[HSE06+D3] Re2SeTe3 (P-1), sheet, 2 layers: electron affinity (EA) = 3.77 eV
[r2SCAN+rVV10] Si2Se (Cmcm), sheet, 3 layers: electron affinity (EA) = 4.69 eV
[PBEsol] orthorhombic Al1 In4 P1 Sb4 (Imm2, No. 44), (010) slab, t_film = 11.2 Å: electron affinity (EA) = 4.12 eV
[r2SCAN] monoclinic Be2 Hg1 S6 Zn3 (C2, No. 5), (100) slab, t_film = 16.7 Å: electron affinity (EA) = 3.67 eV
[HISS] InAl2NP2 (I-4m2), (100) surface, 3.7 Å film: electron affinity (EA) = 3.40 eV
[HSE12s] monoclinic P1 S4 V1 (C2/m, No. 12), 2D sheet, layer number N = 1 (remark: doubtful): electron affinity (EA) = 5.30 eV
[HSE12s] monoclinic CaNb₂O₆ (calcium metaniobate) (C2/m, No. 12), (010) slab, t_film = 5.7 Å: electron affinity (EA) = 2.61 eV
[PBEsol+D3] rhombohedral Cl1 Cs1 F6 (R3̄m, No. 166), (112̄0) slab, t_film = 11.4 Å: electron affinity (EA) = 4.60 eV